{"compound": "Sn2GeSiO8", "space_group": "Imm2, No. 44", "system": "Bi substituting for Sn (Bi_Sn) (site 2 of 2), sublattice concentration 1/8", "method": "r2SCAN meta-GGA", "a [angstrom]": 6.436, "lattice parameter b [angstrom]": 6.514, "cell length c [angstrom]": 6.020, "mean dopant-site bond length (CN = 6) [angstrom]": 2.152, "ΔV_atom/V_atom [%]": 1.882}
{"compound": "PtNiCu2", "space_group": "I4/mmm", "system": "Rh substituting for Ni, 1 in 8", "method": "r2SCAN meta-GGA", "a [angstrom]": 3.691, "cell length c [angstrom]": 7.274, "mean dopant-site bond length (CN = 12) [angstrom]": 2.626, "ΔV_atom/V_atom [%]": 1.249}
{"compound": "CsCl-type cobalt aluminide", "system": "Li substituting for Co (Li_Co), sublattice concentration 1/16", "method": "r2SCAN meta-GGA", "a [angstrom]": 2.830, "mean dopant-site bond length (CN = 8) [angstrom]": 2.464, "ΔV_atom/V_atom [%]": 0.864}
{"compound": "Li2PbGeCl6", "space_group": "R3, No. 146", "system": "Na substituting for Li (Na_Li) (site 1 of 2), sublattice concentration 1/6", "method": "r2SCAN meta-GGA", "a [angstrom]": 6.929, "cell length c [angstrom]": 18.51, "mean dopant-site bond length (CN = 6) [angstrom]": 2.735, "ΔV_atom/V_atom [%]": 3.266}
{"compound": "KTO", "space_group": "Pm-3m, No. 221", "system": "Sr substituting for K (Sr_K), doped with 7.14% strontium", "method": "r2SCAN meta-GGA", "a [angstrom]": 3.993, "mean dopant-site bond length (CN = 12) [angstrom]": 2.773, "ΔV_atom/V_atom [%]": 0.176}
{"compound": "Rb3RhF6", "space_group": "P-1, No. 2", "method": "HSE06 hybrid DFT", "a [angstrom]": 6.274, "lattice parameter b [angstrom]": 6.394, "cell length c [angstrom]": 6.434}
{"compound": "LaPd", "space_group": "Pnma, No. 62", "system": "Au substituting for Pd (Au_Pd), sublattice concentration 1/16", "method": "r2SCAN meta-GGA", "a [angstrom]": 7.489, "lattice parameter b [angstrom]": 4.736, "cell length c [angstrom]": 5.792, "mean dopant-site bond length (CN = 9) [angstrom]": 3.136, "ΔV_atom/V_atom [%]": 0.556}
{"compound": "Ba3Pd3Cu", "system": "(001) film, about 15 Å thick (on the ordered crystal's own axes)", "method": "DFT (PBEsol)", "a [angstrom]": 4.357, "lattice parameter b [angstrom]": 11.48, "nearest-neighbor distance averaged over all atoms [angstrom]": 2.807, "geometric thickness (center to center of the outermost atoms) [angstrom]": 12.78}
{"compound": "CaLaAuCu", "space_group": "F-43m", "system": "Y substituting for Ca, 1 in 8", "method": "DFT (PBEsol)", "a [angstrom]": 7.201, "mean dopant-site bond length (CN = 8) [angstrom]": 3.005, "ΔV_atom/V_atom [%]": 0.171}
{"compound": "Mg3InAlN4", "space_group": "Cc, No. 9", "method": "r2SCAN meta-GGA", "a [angstrom]": 11.03, "lattice parameter b [angstrom]": 6.919, "cell length c [angstrom]": 5.839}
{"compound": "RhCo2Pt", "space_group": "I-4m2", "method": "r2SCAN meta-GGA", "a [angstrom]": 3.723, "cell length c [angstrom]": 7.512, "density ρ [g/cm³]": 13.26, "nearest-neighbor distance averaged over all atoms [angstrom]": 2.633, "shortest nearest-neighbor distance [angstrom]": 2.633}
{"compound": "MoAl5", "space_group": "R-3c, No. 167", "system": "Zn substituting for Mo (Zn_Mo), doped with 25% zinc", "method": "r2SCAN meta-GGA", "a [angstrom]": 4.902, "cell length c [angstrom]": 26.59, "mean dopant-site bond length (CN = 12) [angstrom]": 2.816, "ΔV_atom/V_atom [%]": 1.421}
{"compound": "ScIr2In", "space_group": "P4/mmm, No. 123", "system": "Au substituting for Ir (Au_Ir), sublattice concentration 1/16", "method": "r2SCAN meta-GGA", "a [angstrom]": 4.320, "cell length c [angstrom]": 3.572, "mean dopant-site bond length (CN = 12) [angstrom]": 2.919, "ΔV_atom/V_atom [%]": 0.973}
{"compound": "In3Al3NP5", "space_group": "P3m1, No. 156", "system": "Hg substituting for In (Hg_In) (next to 3 N and 1 P), doped with 11.1% mercury", "method": "r2SCAN meta-GGA", "a [angstrom]": 3.912, "cell length c [angstrom]": 19.33, "mean dopant-site bond length (CN = 4) [angstrom]": 2.544, "ΔV_atom/V_atom [%]": 0.368}
{"compound": "Bi12O6GeS11", "space_group": "Cmm2, No. 35", "method": "r²SCAN+rVV10", "a [angstrom]": 5.593, "lattice parameter b [angstrom]": 16.72, "cell length c [angstrom]": 14.11}
{"compound": "Pd5AgSe", "space_group": "P4/mmm, No. 123", "system": "Pt substituting for Pd (Pt_Pd) (12-fold site), sublattice concentration 1/20", "method": "r2SCAN meta-GGA", "a [angstrom]": 4.002, "cell length c [angstrom]": 7.085, "mean dopant-site bond length (CN = 12) [angstrom]": 2.827, "ΔV_atom/V_atom [%]": 0.072}